[r²SCAN] AuHfLaAs3 (P2_1/m, No. 11): 5d-projected electron count per La site in the occupied bands = 2.0, 4f-projected electron count per La site in the occupied bands = 0.2, centroid of the occupied La 4f PDOS (E_F = 0) = -1.48 eV, 5d-projected electron count per Hf site in the occupied bands = 2.9, 5d-projected electron count per Au site in the occupied bands = 9.6, centroid of the occupied Au 5d PDOS (E_F = 0) = -4.73 eV
[r²SCAN] HfMgLa2O6 (P2_1/c, No. 14): 5d-projected electron count per La site in the occupied bands = 1.2, centroid of the occupied La 5d PDOS (E_VBM = 0) = -2.14 eV, 4f-projected electron count per La site in the occupied bands = 0.2, centroid of the occupied La 4f PDOS (E_VBM = 0) = -1.23 eV, 5d-projected electron count per Hf site in the occupied bands = 1.7, centroid of the occupied Hf 5d PDOS (E_VBM = 0) = -2.55 eV
[r²SCAN] Al3CrLa2 (R-3m, No. 166): 5d-projected electron count per La site in the occupied bands = 2.4, centroid of the occupied La 5d PDOS (E_F = 0) = -2.13 eV, 4f-projected electron count per La site in the occupied bands = 0.2, centroid of the occupied La 4f PDOS (E_F = 0) = -1.44 eV, 3d-projected electron count per Cr site in the occupied bands = 4.8, centroid of the occupied Cr 3d PDOS (E_F = 0) = -2.24 eV
[r²SCAN] Ga2NiSr (Cmcm, No. 63): 3d-projected electron count per Ni site in the occupied bands = 8.9, centroid of the occupied Ni 3d PDOS (E_F = 0) = -1.86 eV, 4s-projected electron count per Ga site in the occupied bands = 1.3, centroid of the occupied Ga 4s PDOS (E_F = 0) = -6.44 eV, 4p-projected electron count per Ga site in the occupied bands = 2.5, centroid of the occupied Ga 4p PDOS (E_F = 0) = -2.79 eV
[r²SCAN] Fr3PbHg2F9 (P-3m1): 2p-projected electron count per F site in the occupied bands = 5.7, centroid of the occupied F 2p PDOS (E_VBM = 0) = -3.13 eV
[r²SCAN] TbTaO4 (C2/c): 5d-projected electron count per Tb site in the occupied bands = 1.1, centroid of the occupied Tb 5d PDOS (E_VBM = 0) = -2.88 eV, 5d-projected electron count per Ta site in the occupied bands = 2.4, centroid of the occupied Ta 5d PDOS (E_VBM = 0) = -3.43 eV, 2p-projected electron count per O site in the occupied bands = 4.9, centroid of the occupied O 2p PDOS (E_VBM = 0) = -2.14 eV
[r²SCAN+rVV10] C7H2BrF4NO (P-1, No. 2): 2p-projected electron count per N site in the occupied bands = 3.2, centroid of the occupied N 2p PDOS (E_VBM = 0) = -4.40 eV, 4p-projected electron count per Br site in the occupied bands = 4.9, centroid of the occupied Br 4p PDOS (E_VBM = 0) = -2.58 eV, 2p-projected electron count per F site in the occupied bands = 5.2, centroid of the occupied F 2p PDOS (E_VBM = 0) = -6.34 eV
[r²SCAN] GaZn15 (P-6m2, No. 187): 3d-projected electron count per Zn site in the occupied bands = 10, centroid of the occupied Zn 3d PDOS (E_F = 0) = -7.98 eV, 4s-projected electron count per Ga site in the occupied bands = 1.6, centroid of the occupied Ga 4s PDOS (E_F = 0) = -7.12 eV, 4p-projected electron count per Ga site in the occupied bands = 3.5, centroid of the occupied Ga 4p PDOS (E_F = 0) = -4.28 eV
[r²SCAN] Ir2TaSc (Pm, No. 6): 3d-projected electron count per Sc site in the occupied bands = 1.9, centroid of the occupied Sc 3d PDOS (E_F = 0) = -2.87 eV, 5d-projected electron count per Ta site in the occupied bands = 3.9, centroid of the occupied Ta 5d PDOS (E_F = 0) = -3.09 eV, 5d-projected electron count per Ir site in the occupied bands = 8.0, centroid of the occupied Ir 5d PDOS (E_F = 0) = -3.21 eV
[r²SCAN] Zr2Hf3CaN6 (C2/m, No. 12): 5d-projected electron count per Hf site in the occupied bands = 2.2, centroid of the occupied Hf 5d PDOS (E_F = 0) = -4.87 eV, 4d-projected electron count per Zr site in the occupied bands = 2.5, centroid of the occupied Zr 4d PDOS (E_F = 0) = -3.80 eV, 2p-projected electron count per N site in the occupied bands = 4.2, centroid of the occupied N 2p PDOS (E_F = 0) = -4.99 eV
[r²SCAN+U] BaSrYWO6 (P-1): 2p-projected electron count per O site in the occupied bands = 5.0, centroid of the occupied O 2p PDOS (E_VBM = 0) = -4.03 eV
[r²SCAN+rVV10] CdYRbCl6 (P-31c, No. 163): 4p-projected electron count per Rb site in the occupied bands = 6.0, centroid of the occupied Rb 4p PDOS (E_VBM = 0) = -8.08 eV, 4d-projected electron count per Y site in the occupied bands = 1.6, 4d-projected electron count per Cd site in the occupied bands = 10, centroid of the occupied Cd 4d PDOS (E_VBM = 0) = -6.14 eV, 3p-projected electron count per Cl site in the occupied bands = 5.6
[r²SCAN+U] Ga2MnNa2O6 (C2/m, No. 12): 3d-projected electron count per Mn site in the occupied bands = 4.8, centroid of the occupied Mn 3d PDOS (E_VBM = 0) = -3.41 eV, 4s-projected electron count per Ga site in the occupied bands = 0.5, centroid of the occupied Ga 4s PDOS (E_VBM = 0) = -5.14 eV, 4p-projected electron count per Ga site in the occupied bands = 0.7, centroid of the occupied Ga 4p PDOS (E_VBM = 0) = -3.32 eV
[r²SCAN] FeNbAs (Pnma, No. 62): 4p-projected electron count per As site in the occupied bands = 3.7, centroid of the occupied As 4p PDOS (E_F = 0) = -5.45 eV
[r²SCAN] Cs2Zn2Si8O19 (C2): 5p-projected electron count per Cs site in the occupied bands = 5.9, centroid of the occupied Cs 5p PDOS (E_VBM = 0) = -5.72 eV, 3d-projected electron count per Zn site in the occupied bands = 9.9, centroid of the occupied Zn 3d PDOS (E_VBM = 0) = -3.71 eV, 3p-projected electron count per Si site in the occupied bands = 0.9, centroid of the occupied Si 3p PDOS (E_VBM = 0) = -5.06 eV
[r²SCAN] ZnAg (Cmcm, No. 63): 4d-projected electron count per Ag site in the occupied bands = 9.9, centroid of the occupied Ag 4d PDOS (E_F = 0) = -5.21 eV, 3d-projected electron count per Zn site in the occupied bands = 10, centroid of the occupied Zn 3d PDOS (E_F = 0) = -7.81 eV
[r²SCAN] SnPt4Mg5 (P4/mmm, No. 123): 5d-projected electron count per Pt site in the occupied bands = 9.4, centroid of the occupied Pt 5d PDOS (E_F = 0) = -3.42 eV, 5s-projected electron count per Sn site in the occupied bands = 1.6, centroid of the occupied Sn 5s PDOS (E_F = 0) = -7.39 eV, 5p-projected electron count per Sn site in the occupied bands = 3.2, centroid of the occupied Sn 5p PDOS (E_F = 0) = -3.36 eV
[r²SCAN] Zn5Pt2Y (Immm, No. 71): 4d-projected electron count per Y site in the occupied bands = 2.3, centroid of the occupied Y 4d PDOS (E_F = 0) = -2.51 eV, 5d-projected electron count per Pt site in the occupied bands = 9.3, centroid of the occupied Pt 5d PDOS (E_F = 0) = -3.52 eV, 3d-projected electron count per Zn site in the occupied bands = 10, centroid of the occupied Zn 3d PDOS (E_F = 0) = -7.43 eV
[r²SCAN+U] Cu2Na3SbO6 (C2/m, No. 12): 3d-projected electron count per Cu site in the occupied bands = 9.2, centroid of the occupied Cu 3d PDOS (E_VBM = 0) = -3.18 eV, 5s-projected electron count per Sb site in the occupied bands = 0.7, centroid of the occupied Sb 5s PDOS (E_VBM = 0) = -7.82 eV, 5p-projected electron count per Sb site in the occupied bands = 1.1, centroid of the occupied Sb 5p PDOS (E_VBM = 0) = -4.56 eV
[r²SCAN+rVV10] LaGaSe2 (P21/m): 4p-projected electron count per Se site in the occupied bands = 4.5, centroid of the occupied Se 4p PDOS (E_VBM = 0) = -2.95 eV
[r²SCAN] CuIr3Sr2Sb4 (P-4m2, No. 115): 5d-projected electron count per Ir site in the occupied bands = 8.4, centroid of the occupied Ir 5d PDOS (E_F = 0) = -2.68 eV, 3d-projected electron count per Cu site in the occupied bands = 9.8, centroid of the occupied Cu 3d PDOS (E_F = 0) = -3.18 eV, 5s-projected electron count per Sb site in the occupied bands = 1.6, centroid of the occupied Sb 5s PDOS (E_F = 0) = -10.16 eV
[r²SCAN+U] Ag2CrF6 (P-1): 4d-projected electron count per Ag site in the occupied bands = 9.8, centroid of the occupied Ag 4d PDOS (E_F = 0) = -1.14 eV, 3d-projected electron count per Cr site in the occupied bands = 3.7, centroid of the occupied Cr 3d PDOS (E_F = 0) = -3.53 eV, 2p-projected electron count per F site in the occupied bands = 5.6, centroid of the occupied F 2p PDOS (E_F = 0) = -4.05 eV
[r²SCAN] Au3La5 (C2/m, No. 12): 5d-projected electron count per La site in the occupied bands = 2.3, centroid of the occupied La 5d PDOS (E_F = 0) = -1.61 eV, 4f-projected electron count per La site in the occupied bands = 0.1, centroid of the occupied La 4f PDOS (E_F = 0) = -1.63 eV, 5d-projected electron count per Au site in the occupied bands = 9.5, centroid of the occupied Au 5d PDOS (E_F = 0) = -4.98 eV
[r²SCAN] InPdLa (P-62m, No. 189): 5d-projected electron count per La site in the occupied bands = 2.1, centroid of the occupied La 5d PDOS (E_F = 0) = -2.16 eV, 4f-projected electron count per La site in the occupied bands = 0.2, centroid of the occupied La 4f PDOS (E_F = 0) = -1.66 eV, 4d-projected electron count per Pd site in the occupied bands = 9.2, centroid of the occupied Pd 4d PDOS (E_F = 0) = -3.21 eV
[r²SCAN+rVV10] C15H14FeO4 (Cc, No. 9): 2p-projected electron count per O site in the occupied bands = 4.4, centroid of the occupied O 2p PDOS (E_VBM = 0) = -4.50 eV
[r²SCAN] NaFr2AsO4 (P2_1/m, No. 11): 4s-projected electron count per As site in the occupied bands = 0.5, centroid of the occupied As 4s PDOS (E_VBM = 0) = -7.38 eV, 4p-projected electron count per As site in the occupied bands = 1.2, centroid of the occupied As 4p PDOS (E_VBM = 0) = -3.64 eV, 2p-projected electron count per O site in the occupied bands = 5.1, centroid of the occupied O 2p PDOS (E_VBM = 0) = -1.40 eV
[r²SCAN] CuLa2GeN (P2_1/m, No. 11): 4s-projected electron count per Ge site in the occupied bands = 1.4, centroid of the occupied Ge 4s PDOS (E_F = 0) = -8.23 eV, 4p-projected electron count per Ge site in the occupied bands = 3.3, centroid of the occupied Ge 4p PDOS (E_F = 0) = -1.77 eV, 2p-projected electron count per N site in the occupied bands = 4.0, centroid of the occupied N 2p PDOS (E_F = 0) = -3.24 eV
[r²SCAN] Cd2SeO6H2 (C2/c, No. 15): 2p-projected electron count per O site in the occupied bands = 5.0, centroid of the occupied O 2p PDOS (E_VBM = 0) = -2.58 eV
[r²SCAN] AuLaSrSi3 (Fmmm, No. 69): 3p-projected electron count per Si site in the occupied bands = 3.2, centroid of the occupied Si 3p PDOS (E_F = 0) = -3.24 eV
[r²SCAN] Al4Mg4La5 (I4/m, No. 87): 5d-projected electron count per La site in the occupied bands = 2.3, centroid of the occupied La 5d PDOS (E_F = 0) = -1.30 eV, 4f-projected electron count per La site in the occupied bands = 0.1, centroid of the occupied La 4f PDOS (E_F = 0) = -0.84 eV, 3p-projected electron count per Al site in the occupied bands = 2.7, centroid of the occupied Al 3p PDOS (E_F = 0) = -1.41 eV
[r²SCAN] Au3CuBa6 (P2_1/m, No. 11): 5p-projected electron count per Ba site in the occupied bands = 6.0, centroid of the occupied Ba 5p PDOS (E_F = 0) = -14.55 eV, 3d-projected electron count per Cu site in the occupied bands = 9.9, centroid of the occupied Cu 3d PDOS (E_F = 0) = -2.71 eV, 5d-projected electron count per Au site in the occupied bands = 9.8, centroid of the occupied Au 5d PDOS (E_F = 0) = -4.78 eV
[r²SCAN] Mn10LaSi2 (C2, No. 5): 3p-projected electron count per Si site in the occupied bands = 3.4, centroid of the occupied Si 3p PDOS (E_F = 0) = -3.71 eV